Calculated properties

Formula	System	Functional	Result
MoOCl4* → MoOCl3* + Cl* on Mo(321) precovered with 10.8 H/nm²	lateral cell area: 1.11 nm²	rev-vdW-DF2	Mo-Cl distance in the transition state (breaking bond) 2.96 Å; magnitude of the transition state's imaginary frequency (rigid slab) 59 cm-1; net Bader charge on the adsorbate in the transition state -2.04 e; zero-point correction to the forward barrier -0.01 eV
the reaction MoCl* + H* → Mo* + HCl* on Si-terminated Mo3Si(110)	-	rev-vdW-DF2	Mo-Cl distance in the transition state (breaking bond) 3.96 Å; Cl-H distance in the transition state (forming bond) 1.31 Å; magnitude of the transition state's imaginary frequency (rigid slab) 29 cm-1; net Bader charge on the adsorbate in the transition state 0.14 e; zero-point correction to the forward barrier -0.03 eV